Calculated properties

Calculations on Sr2BiAsO6 [I4/m] with DFT-PBE yield an effective mass of electrons of 0.45 mₑ.
Calculations on MgS (magnesium monosulfide) [P63mc] ((0001) biaxial strain, ε = +2%) with DFT (LDA) yield an effective mass of electrons of 0.25 mₑ.
With GFN1-xTB (tight binding), we obtain for a sheet of WSSe (+1.6% biaxial strain in its plane) an effective mass of electrons of 0.40 mₑ.
With DFT-PBE, we obtain for ordered Zr0.25Ti0.75O2 [P2/m] (remark: doubtful) an effective mass of electrons of 0.89 mₑ.
Calculations on an atomically thin sheet of Sb2STe2 (isotropic in-plane strain of +2.4%) with PW91 yield an effective mass of electrons of 0.16 mₑ.
Calculations on PbAl2ZrO6 [P4/mmm] with DFT (LDA) yield an effective mass of electrons of 0.68 mₑ.
With DFT-PBEsol, we obtain for ordered In0.4Ga0.6P [R3m] an effective mass of electrons of 0.11 mₑ.
Calculations on K4ZnSb2 [C2221] with DFT-PBEsol yield an effective mass of electrons of 0.19 mₑ.
With DFT (LDA), we obtain for MoSeTe [P-6m2] (remark: doubtful) an effective mass of electrons of 0.45 mₑ.
With DFT-PBEsol, we obtain for K3TaO8 [I-42m] ((001) biaxial strain, ε = +1.5%) an effective mass of electrons of 1.43 mₑ.
With rev-vdW-DF2, we obtain for MgPb3O4 [I4mm] (+1.5% biaxial strain in the (001) plane) an effective mass of electrons of 0.47 mₑ.
With DFT-PBE, we obtain for SrPbZr2O6 [Pmm2] (remark: doubtful) an effective mass of electrons of 1.23 mₑ.
With DFT (LDA), we obtain for ordered Cd0.5Hg0.5I2 [P-4m2] an effective mass of electrons of 0.20 mₑ.
Calculations on CaCd2ZnO4 [P3m1] with DFT-PBEsol yield an effective mass of electrons of 0.18 mₑ.
With DFT-PBE, we obtain for SrMgOS [R3m] an effective mass of electrons of 0.30 mₑ.
With DFT-PBE, we obtain for NaCa2Ta3O10 [P4/mmm] an effective mass of electrons of 0.43 mₑ.
With DFT-PBE, we obtain for InSc4AlSb6 [Cm] an effective mass of electrons of 0.61 mₑ.
Calculations on SnSi5C6 [P3m1] (+1.5% [11-20] uniaxial strain) with DFT-PBE yield an effective mass of electrons of 0.39 mₑ.
Calculations on MgZn6O7 [Imm2] ((001) biaxial strain, ε = +1%) with r2SCAN+D4 yield an effective mass of electrons of 0.21 mₑ.
With DFT-PBEsol, we obtain for Sn6Pb2SSe5Te2 [Pm] an effective mass of electrons of 0.17 mₑ.
Calculations on HfTiO4 [I-4m2] (+0.5% biaxial strain in the (110) plane) with SCAN yield an effective mass of electrons of 0.82 mₑ.
Calculations on TaVO5 [P2/m] (P = 20 GPa) with DFT-PBEsol (remark: doubtful) yield an effective mass of electrons of 0.60 mₑ.
With DFT-r2SCAN, we obtain for Pb2SnTiO6 [P4mm] (remark: doubtful) an effective mass of electrons of 0.83 mₑ.
Calculations on ordered MgS0.875Se0.125 [P3m1] (+1% [0001] uniaxial strain) with DFT-r2SCAN yield an effective mass of electrons of 0.27 mₑ.
Calculations on Pb2ZrTiO6 (lead zirconate titanate 50/50) [Amm2] (+2% [100] uniaxial strain) with PBEsol+U yield an effective mass of electrons of 0.30 mₑ.
With DFT-PBEsol, we obtain for SnOS [P213] (remark: doubtful: the gap is so narrow that the bands may be inverted) an effective mass of electrons of 0.07 mₑ.
With DFT-PBEsol, we obtain for CaMg3H8 [Immm] an effective mass of electrons of 0.61 mₑ.
With DFT-PBE, we obtain for PbHgSSe [P3m1] an effective mass of electrons of 0.22 mₑ.
Calculations on Ag3ClBr2 [P-3m1] with GFN1-xTB (tight binding) yield an effective mass of electrons of 0.66 mₑ.
With DFT-r2SCAN, we obtain for MgHf2O5 [Cmcm] (remark: doubtful) an effective mass of electrons of 0.50 mₑ.
Calculations on CsNbWO6 [Imma] (+4.5% biaxial strain in the (100) plane, other dimensions held) with DFT-r2SCAN yield an effective mass of electrons of 0.84 mₑ.
Calculations on thortveitite-type zinc pyrovanadate with DFT-PBEsol (remark: doubtful) yield an effective mass of electrons of 1.35 mₑ.